We ran LDA on Si on the Al site in Heusler TiRu2Al in No. 225 (on 1 of 8 sublattice sites) and found that its energy of substitution is -0.74 eV.